Simulation summary

a free-standing β-Ga2O3 (-201) slab (C2/m phase) with 6 cation layers (Miller indices referred to a 12.2 × 3.0 × 5.8 Å cell, 2×1 surface cell, 2 NH3 adsorbed per 45 Å² cell on each surface) was studied in r2SCAN+rVV10 (remark: not checked against measurements), where its mean bond length of NH2 bound to 1 cation (at the surface) equals 1.92 Å, its mean Bader charge of NH2 bound to 1 cation (at the surface) equals -0.58 e, its mean bond length of NH3 bound to 1 cation (at the surface) equals 2.04 Å, its mean Bader charge of NH3 bound to 1 cation (at the surface) equals 0.09 e, its mean bond length of O bound to 3 cations (at the surface) equals 1.90 Å and its mean Bader charge of O bound to 3 cations (at the surface) equals -1.30 e.
Within r2SCAN+rVV10, a free-standing (011) slab of polar orthorhombic (Pca21) ZrO2 with 8 cation layers (c-axis polarization, 1 NH3 added to each side of the slab, in-plane cell area 38 Å²) (remark: not checked against measurements; it may have no barrier to the lower form; only metastable) is found to have a mean bond length of NH2 bound to 1 cation (at the polarization's positive face) of 2.11 Å, a mean Bader charge of NH2 bound to 1 cation (at the polarization's positive face) of -0.62 e, a mean bond length of O bound to 3 cations (at the polarization's positive face) of 2.12 Å, a mean Bader charge of O bound to 3 cations (at the polarization's positive face) of -1.31 e, a mean bond length of OH bound to 2 cations (at the polarization's positive face) of 2.20 Å and a mean Bader charge of OH bound to 2 cations (at the polarization's positive face) of -0.74 e.
an unsupported w-AlN(11-20) film (P6_3mc, 10 cation layers) (H2O coverage of 3 per 27 Å² on each side) was studied in r2SCAN+rVV10 (remark: not checked against measurements), where its mean bond length of NH2 bound to 1 cation (at the surface) equals 1.81 Å, its mean Bader charge of NH2 bound to 1 cation (at the surface) equals -0.78 e, its mean bond length of NH3 bound to 1 cation (at the surface) equals 1.95 Å, its mean Bader charge of NH3 bound to 1 cation (at the surface) equals -0.03 e, its mean bond length of O bound to 2 cations (at the surface) equals 1.72 Å and its mean Bader charge of O bound to 2 cations (at the surface) equals -1.64 e.
Within r2SCAN+rVV10, a T-phase (P42/nmc) HfO2 (100) film with 8 layers of metal ions and vacuum on both sides (Miller indices referred to a 3.6 × 3.6 × 5.2 Å cell, 3 NH3 adsorbed per 37 Å² surface cell on each side) (remark: not checked against measurements; some molecules are loosely bound and turn easily; sensitive to the arrangement of H) is found to have a mean bond length of NH2 bound to 1 cation (at the face with the higher vacuum level) of 2.14 Å, a mean Bader charge of NH2 bound to 1 cation (at the face with the higher vacuum level) of -0.65 e, a mean Bader charge of NH3 bound to no cations (at the face with the higher vacuum level) of -0.01 e, a mean bond length of NH3 bound to 1 cation (at the face with the higher vacuum level) of 2.31 Å, a mean Bader charge of NH3 bound to 1 cation (at the face with the higher vacuum level) of 0.05 e and a mean bond length of O bound to 3 cations (at the face with the higher vacuum level) of 2.11 Å.
an unsupported w-GaN(10-10) film (P6_3mc, 6 cation layers) (2×1 supercell, 1 NH3 adsorbed on each surface per 33 Å² cell) was studied in r2SCAN+rVV10 (remark: not checked against measurements), where its mean bond length of NH2 bound to 1 cation (at the surface) equals 1.88 Å and its mean Bader charge of NH2 bound to 1 cation (at the surface) equals -0.57 e.